1. I4/mmm Ba2PbO4(110) on I-42d CuInSe2(103): r2SCAN+rVV10 separation work 1.05 J m⁻², smallest cross-interface atomic separation 2.00 Å, dipole potential step across the interface -0.460 eV
2. CoAsS(010)/AlP(100) junction: r2SCAN+rVV10 separation work 1.39 J m⁻², smallest cross-interface atomic separation 2.32 Å, dipole potential step across the interface 0.208 eV
3. TiC(100)/HoTe(100) junction: r2SCAN+rVV10 separation work 1.39 J m⁻², smallest cross-interface atomic separation 2.35 Å, contact potential difference Φ(TiC) − Φ(HoTe) 1.28 eV
4. TlCl(110)/TeO3(01-12) junction: r2SCAN+rVV10 separation work 0.853 J m⁻², smallest cross-interface atomic separation 2.38 Å, dipole potential step across the interface -2.19 eV
5. TiTe2(0001)/Cu(111) junction: r2SCAN+rVV10 separation work 1.24 J m⁻², smallest cross-interface atomic separation 2.52 Å, contact potential difference Φ(TiTe2) − Φ(Cu) 0.124 eV
6. TiAl(101)/SrTa2O6(100) junction: r2SCAN+rVV10 (remark: this method failed a lab check: work of separation) separation work 1.45 J m⁻²
7. I-42m Cu2CdSnS4(001) on Fm-3m YN(100): r2SCAN+rVV10 separation work 1.02 J m⁻², smallest cross-interface atomic separation 1.94 Å, dipole potential step across the interface 1.17 eV
8. MoSe2(0001)/Ba3Nb2O8(0001) junction: r2SCAN+rVV10 separation work 0.313 J m⁻², smallest cross-interface atomic separation 3.59 Å, dipole potential step across the interface 0.531 eV